We ran r2SCAN+rVV10 on the reaction O-H* + SiMe2(NMe2)2 → O-SiMe2(NMe2)* + HNMe2 (first ligand exchange) on a-SiO2 with 4.1 OH/nm² (surface supercell of 1.45 nm²) (remark: this method missed its lab check on barriers; a higher saddle may lie on the way; one patch of a glass that a learned potential made; other bonds change too; the saddle covers only a later part of the step; the saddle covers only part of the step) and found that its Ea,rev (from adsorbed products) is 1.07 eV.